Calculated properties

Compound & Symmetry & System & Method & Result \\
\hline
Ba$_{2}$YZrO$_{6}$ & C2/m, #12 & - & LDA & average DOS within approximately ±0.2 eV of the Fermi level 1.041 states/eV per atom \\
V$_{4}$Cr & R$\bar{3}$m, #166 & -1% axial strain in the [0001] direction & LDA & average DOS within approximately ±0.2 eV of the Fermi level 1.437 states/eV per atom \\
Y$_{2}$PbSi & Amm2, #38 & - & LDA (VWN) & average DOS within approximately ±0.2 eV of the Fermi level 0.555 states/eV per atom; average Fermi velocity 4.289 10⁵ m/s \\
Sr2AuAl & R3m & - & PBEsol & average DOS within approximately ±0.2 eV of the Fermi level 0.839 states/eV per atom; average Fermi velocity 3.661 10⁵ m/s \\
manganese tetraboride (MnB$_{4}$) & Pnnm, #58 & - & MS0 & average DOS within approximately ±0.2 eV of the Fermi level 0.100 states/eV per atom; spin polarization near the Fermi level -18.03 %; maximum local spin moment 0.630 μ_B \\
Nb$_{3}$Ti$_{2}$Mo$_{2}$ & R$\bar{3}$m, #166 & - & PBEsol & average DOS within approximately ±0.2 eV of the Fermi level 1.154 states/eV per atom; arithmetic mean of the Voigt and Reuss shear moduli 52.97 GPa; aggregate Young's modulus Y (VRH) 144.8 GPa; second-order elastic constant C$_{11}$ 249.8 GPa; second-order elastic constant C$_{12}$ 151.7 GPa; second-order elastic constant C$_{13}$ 135.9 GPa \\
Pd$_{6}$Ga & R$\bar{3}$, #148 & - & HISS & average DOS within approximately ±0.2 eV of the Fermi level 0.468 states/eV per atom \\
monoclinic Pt$_{3}$Si & - & +1.5% (001) biaxial strain & r2SCAN-L & average DOS within approximately ±0.2 eV of the Fermi level 0.215 states/eV per atom \\
Ti$_{2}$Cr & I4/mmm, #139 & +1.5% (001) biaxial strain & LDA & average DOS within approximately ±0.2 eV of the Fermi level 1.735 states/eV per atom; average Fermi velocity 2.462 10⁵ m/s; strain energy E$_{s}$ 4.178 meV atom⁻¹; average in-plane stress (tensile positive) 3.605 GPa \\
CaPd3Si2 & P6/mmm & - & r2SCAN & average DOS within approximately ±0.2 eV of the Fermi level 0.468 states/eV per atom; arithmetic mean of the Voigt and Reuss shear moduli 57.12 GPa; aggregate Young's modulus Y (VRH) 149.6 GPa; second-order elastic constant C$_{11}$ 183.0 GPa; second-order elastic constant C$_{12}$ 80.86 GPa; second-order elastic constant C$_{13}$ 103.6 GPa \\
Nb$_{2}$MoCu & P4/mmm, #123 & - & r2SCAN+rVV10 & average DOS within approximately ±0.2 eV of the Fermi level 0.793 states/eV per atom; average Fermi velocity 3.529 10⁵ m/s \\
Rh4Co5Ni & P-6m2 & - & r2SCAN & average DOS within approximately ±0.2 eV of the Fermi level 0.952 states/eV per atom; spin polarization near the Fermi level -19.03 %; maximum local spin moment 2.090 μ_B \\